Calculations on the elementary step CH3F* + * → CH3* + F* on Ir(100) with rev-vdW-DF2 (remark: not checked against measurements) yield a reaction energy with each species adsorbed separately of -0.79 eV.
With r²SCAN+rVV10//rev-vdW-DF2, we obtain for H abstraction from CH3CH2OH* forming CH3CH2O* and H* on Ru(0001) functionalized with 2.5 acac per nm² (1.59 nm² cell, acac: acetylacetonate) (remark: not checked against measurements; an adsorbed state may be short-lived) a reaction energy with each species adsorbed separately of -0.21 eV.
With rev-vdW-DF2, we obtain for AlH(CH3)F* dissociation into AlHF* and CH3* on the Al/Ru-terminated RuAl(110) surface (remark: this method puts whole depositions too far uphill) a reaction energy with each species adsorbed separately of -0.21 eV.
With r²SCAN+rVV10, we obtain for the reaction Cl* + H* → HCl(g) (recombinative desorption) at facing atoms of two dimer rows (Ge-Cl and Ge-H) on otherwise unpassivated Ge(001)-(2×1) (2.56 nm² supercell) (remark: not checked against measurements) an overall reaction energy, products separated of 1.64 eV, a ΔE(ads. products), pre-desorption reaction energy of 1.28 eV and a desorption energy of the gas-phase product of 0.36 eV.
Calculations on the reaction SiF* + H* → HF* + Si* on Rh(100) with r²SCAN+rVV10//rev-vdW-DF2 (remark: not checked against measurements) yield a reaction energy with each species adsorbed separately of 2.06 eV.
With r²SCAN+rVV10//rev-vdW-DF2, we obtain for the reaction AlH(CH3)I* → AlH(CH3)* + I* on Al/Cu-terminated η2-CuAl(001) (axes b < c < a) (remark: this method puts whole depositions too far uphill) a reaction energy with each species adsorbed separately of 0.04 eV.
Calculations on the reaction Al(CH3CH(CH2)CH3)2Cl* → Al(CH3CH(CH2)CH3)2* + Cl* on Al/Cu-terminated θ-CuAl2(101) with RPBE//rev-vdW-DF2 (remark: this method puts whole depositions too far uphill) yield a reaction energy with each species adsorbed separately of 0.02 eV.
With r²SCAN+rVV10, we obtain for the reaction O-SiH2(NHtBu)* + MeOH → O-SiH2(OMe)* + tBuNH2 (co-reactant's ligand exchange; following O-H* + SiH2(NHtBu)2 → O-SiH2(NHtBu)* + tBuNH2; the grafted Si is bonded to one O of the surface) on α-cristobalite SiO2(101) with a single-silanol surface concentration of 4.9 × 10¹⁴ cm⁻² (cell area 1.63 nm²) (remark: not checked against measurements; the by-product is still bonded) a pre-desorption reaction energy E_rxn (vs. separated reactants) of -0.42 eV and an E_des of the gas-phase product of 0.28 eV.
With r²SCAN+rVV10//rev-vdW-DF2, we obtain for Hf(NH)F2* → Hf(HF)NF* on Hf/N-terminated HfN(100) (remark: this method puts whole depositions too far uphill) a reaction energy with each species adsorbed separately of 2.67 eV.
With HSE06-D3(BJ)//r²SCAN+rVV10 with a ωB97M-V cluster correction, we obtain for the etch step (*Si)(*SiF)SiF2 + F(g) → (*SiF)SiF3 + *Si• (F• breaking the Si-Si back bond; once the site has reacted with 1 F2) on fluorine-terminated silicon (110) with one Si-F bond per top-layer atom (cell area 1.25 nm²) (remark: not checked against measurements) a reaction energy from separated reactants to product of -4.12 eV.
With r²SCAN+rVV10//rev-vdW-DF2, we obtain for dmap release from adsorbed SiI3OCH(CH2N(CH3)2)(CH3) to give adsorbed dmap and adsorbed SiI3 on Ni/Si-terminated NiSi(010) (axes b < a < c) (dmap: 1-dimethylamino-2-propoxide) (remark: not checked against measurements; the surface itself rearranges; an adsorbate has partly split) a reaction energy with each species adsorbed separately of -1.70 eV.